First-principles data

amorphous Ga-Zn oxide (Ga:Zn = 2:1), Ga atom (bonded to 5 O; 3.98 Å from the defect) at an O vacancy (charge +2; the missing O was bonded to 3 Ga; nearest metals Ga at 2.5 Å, Ga at 3.3 Å, Zn at 3.3 Å, Zn at 3.4 Å and Ga at 3.5 Å)
functional: LAK on r2SCAN geometries
remark: such values missed their lab check; a learned potential made the glass; includes a lasting rearrangement of the glass
⁷¹Ga quadrupolar coupling constant C_Q: 21.1 MHz

amorphous ternary oxide containing indium and gallium in a mole ratio of 1 to 5, Ga atom (bonded to 4 O at 1.81 to 1.88 Å), defect-free, melt-quenched sample 4
functional: HSE06 on r2SCAN geometries
remark: such values missed their lab check; a learned potential made the glass
⁷¹Ga quadrupolar coupling constant C_Q: 23.4 MHz

amorphous In-Ga-Zn oxide (In:Ga:Zn = 1:4:1), Ga atom (bonded to 4 O; 2.63 Å from the defect) at interstitial H (charge +1; as a hydroxyl; nearest metals Ga at 2.3 Å, Ga at 2.6 Å, In at 2.7 Å, Zn at 3.0 Å and Ga at 3.2 Å)
functional: HSE06 on r2SCAN geometries
remark: such values missed their lab check; a learned potential made the glass
⁷¹Ga quadrupolar coupling constant C_Q: -26.5 MHz

amorphous ternary oxide containing indium and gallium in a mole ratio of 1 to 2, Ga atom (bonded to 5 O at 1.90 to 2.03 Å), defect-free, melt-quenched sample 5
functional: HSE06 on r2SCAN geometries
remark: such values missed their lab check; a learned potential made the glass; the sign means little, as η is near 1
⁷¹Ga quadrupolar coupling constant C_Q: 16.5 MHz

amorphous Ga-Zn oxide (Ga:Zn = 5:1), Ga atom (bonded to 4 O; 3.74 Å from the defect) at an O vacancy (charge 0; the missing O was bonded to 3 Ga and 1 Zn; nearest metals Ga at 1.4 Å, Ga at 1.8 Å, Zn at 2.6 Å, Ga at 2.8 Å and Ga at 3.5 Å)
functional: DFT-r2SCAN
remark: such values missed their lab check; a learned potential made the glass; includes a lasting rearrangement of the glass
⁷¹Ga quadrupolar coupling constant C_Q: -22.0 MHz
η_Q: 0.17

amorphous ternary oxide containing gallium and zinc in a mole ratio of 1 to 1, Ga atom (bonded to 5 O; 3.48 Å from the defect) at interstitial H (charge -1; as H on metal; nearest metals Ga at 1.6 Å, Zn at 2.2 Å, Ga at 2.5 Å, Zn at 2.9 Å and Zn at 3.0 Å)
functional: LAK on r2SCAN geometries
remark: such values missed their lab check; a learned potential made the glass; usually not the lowest form at this charge
⁷¹Ga quadrupolar coupling constant C_Q: -24.6 MHz

Ga₂O₃ with an amorphous structure, Ga atom (bonded to 4 O; 3.95 Å from the defect) at an O vacancy (charge 0; the missing O was bonded to 2 Ga; nearest metals Ga at 1.4 Å, Ga at 1.6 Å, Ga at 2.7 Å, Ga at 3.6 Å and Ga at 3.6 Å)
functional: DFT-r2SCAN
remark: such values missed their lab check; a learned potential made the glass
⁷¹Ga quadrupolar coupling constant C_Q: -16.6 MHz
η_Q: 0.47

InGaZnO₄ with an amorphous structure, Ga atom (bonded to 5 O; 3.97 Å from the defect) at an O vacancy (charge +2; the missing O was bonded to 2 Ga and 1 Zn; nearest metals Zn at 2.1 Å, Ga at 2.4 Å, Zn at 2.9 Å, Ga at 2.9 Å and In at 3.1 Å)
functional: DFT-r2SCAN
remark: such values missed their lab check; a learned potential made the glass
⁷¹Ga quadrupolar coupling constant C_Q: -22.8 MHz
η_Q: 0.62

amorphous ternary oxide containing indium and gallium in a mole ratio of 2 to 1, Ga atom (bonded to 5 O; to 4 O without the defect; 3.05 Å from the defect) at an O vacancy (charge 0; the missing O was bonded to 2 In and 1 Ga; nearest metals Ga at 1.7 Å, In at 1.9 Å, In at 2.4 Å, In at 3.0 Å and Ga at 3.1 Å)
functional: HSE06 on r2SCAN geometries
remark: such values missed their lab check; a learned potential made the glass
⁷¹Ga quadrupolar coupling constant C_Q: -18.7 MHz

amorphous ternary oxide containing gallium and zinc in a mole ratio of 1 to 2, Ga atom (with a share of the trapped electrons; neighbours O at 1.91, 1.93 and 2.00 Å; nearest metal Zn at 2.47 Å; 1.42 Å from the defect) at an O vacancy (charge 0; the missing O was bonded to 1 Ga and 3 Zn; nearest metals Ga at 1.4 Å, Zn at 2.0 Å, Zn at 2.4 Å, Zn at 2.5 Å and Ga at 3.4 Å)
functional: DFT-r2SCAN
remark: such values missed their lab check; a learned potential made the glass; includes a lasting rearrangement of the glass
⁷¹Ga quadrupolar coupling constant C_Q: -26.9 MHz
η_Q: 0.66

a-InGaZnO (In:Ga:Zn = 2:3:1), Ga atom (bonded to 4 O; to 5 O without the defect; 2.36 Å from the defect) at an O vacancy (charge 0; the missing O was bonded to 2 In and 2 Ga; nearest metals In at 1.9 Å, Ga at 1.9 Å, Ga at 2.4 Å, In at 2.4 Å and In at 3.6 Å)
functional: LAK on r2SCAN geometries
remark: such values missed their lab check; a learned potential made the glass
⁷¹Ga quadrupolar coupling constant C_Q: 13.9 MHz

amorphous ternary oxide containing indium and gallium in a mole ratio of 1 to 1, Ga atom (bonded to 5 O; 2.96 Å from the defect) at interstitial H (charge -1; as a hydroxyl; nearest metals In at 2.5 Å, In at 2.5 Å, In at 2.6 Å, In at 2.8 Å and Ga at 3.0 Å)
functional: LAK on r2SCAN geometries
remark: such values missed their lab check; a learned potential made the glass; metals trap two of the electrons, and in HSE06 such forms are almost never as stable as charge +1; includes a lasting rearrangement of the glass
⁷¹Ga quadrupolar coupling constant C_Q: -15.7 MHz

amorphous In-Ga-Zn oxide (In:Ga:Zn = 1:1:4), Ga atom (bonded to 4 O at 1.84 to 1.92 Å), defect-free, quenched sample 5
functional: HSE06 on r2SCAN geometries
remark: such values missed their lab check; a learned potential made the glass
⁷¹Ga quadrupolar coupling constant C_Q: -15.2 MHz